Calculated properties

r²SCAN-D4//ωB97X-D3(BJ) predicts that the gas-phase silylation SiH(N(CH3)2)3 + SiH4 → CH3N(CH3)Si(N(CH3)2)(SiH3)N(CH3)CH3 + H2 (remark: not checked against measurements) has an enthalpy of the singlet transition state relative to the separated reactants at 298 K of 251.7 kJ mol⁻¹. DFT-LDA gives TiO₂ in the rutile structure ((100) epi layer, fully strained to WO₂, sp. gr. C2, ideal rutile a, b, c axes, single domain at 0 K, fixed-strain boundary conditions) (remark: the same calculation in r2SCAN+rVV10 missed its lab check; one mode may be slightly unstable; undoped rutile TiO2 comes out much too soft) a relative permittivity normal to the film between −1 and +1 MV/cm of 84.4, a P(1 MV/cm) − P(0) along the film normal of 7.38 μC/cm² and an energy-storage density W at 1 MV/cm normal to the film of 3.80 J/cm³. ωB97X-D3(BJ) predicts that the gas-phase oxidative addition Mo(CH2CHCH2)Cp(CO) + CH3CH2I → Mo(CH2CHCH2)(C2H5)CpI(CO) has a q_Hirshfeld(Mo) in the product of 0.45 e. LAK on r²SCAN geometries predicts that an O atom (bonded to 1 Ga and 2 Zn; 3.43 Å from the defect) at interstitial H (charge -1; as a hydroxyl; nearest metals Zn at 2.2 Å, Ga at 2.3 Å, Zn at 2.5 Å, Zn at 2.6 Å and Zn at 2.7 Å) in gallium zinc oxide (amorphous, 1 Ga per 5 Zn) (remark: such values missed their lab check; a learned potential made the glass; metals trap two of the electrons, and in HSE06 such forms are almost never as stable as charge +1; includes a lasting rearrangement of the glass) has a ¹⁷O quadrupolar coupling constant C_Q of 3.66 MHz. PBE0-D3(BJ) on r²SCAN+rVV10 geometries predicts that the reaction Si-O + H2O → Si-OH + H-O of one molecule with one Si-O bond in organosilica glass (SiCOH) with Si:CH3 = 3:2 (model composition Si₂₇C₁₈O₄₅H₅₄) (one representative site, d(Si–O) = 1.62 Å, ∠Si–O–Si = 150°, attacked Si bound to 3 O + 1 C, leaving O to 2 Si) (remark: not checked against measurements; the glass is a bond-switching model) has an insertion energy of the intact molecule from the gas phase to a site beside the bond in the empty glass of -0.23 eV. r²SCAN-D4//ωB97X-D3(BJ) gives the gas-phase DI process e⁻ + Ti(CF₃)Cl₃ → 2e⁻ + TiCl₃⁺ + CF₃ (remark: not checked against measurements) a thermodynamic threshold energy at 0 K of 10.78 eV. r²SCAN-D4//ωB97X-D3(BJ) predicts that gaseous WClBr3 (name: tribromochlorotungsten) (remark: not checked against measurements) has a vertical ionisation energy (VIE) of 7.88 eV, an adiabatic ionization potential of 7.73 eV, a vertical EA of 1.53 eV, an EA (adiabatic) of 2.06 eV and an E(neutral) − E(anion) at the anion's equilibrium geometry of 2.58 eV. PBEsol + Boltzmann transport with a constant mean free path predicts that KCu4S3 (space group P4/mmm) (r2SCAN structure) (remark: not checked against measurements) has a [ρ(B) − ρ(0)]/ρ(0) (orbital, B ⊥ J, mean of three axes, Bλ = 100 T nm) of 0.81 %, a [ρ(B) − ρ(0)]/ρ(0) (orbital, B ⊥ J, mean of three axes, Bλ = 1000 T nm) of 33 %, a longitudinal Lorentz-force magnetoresistance Δρ/ρ0 (three-axis mean, B × mean free path = 100 T nm) of 0.25 % and a longitudinal Lorentz-force magnetoresistance Δρ/ρ0 (three-axis mean, B × mean free path = 1000 T nm) of 4.3 %.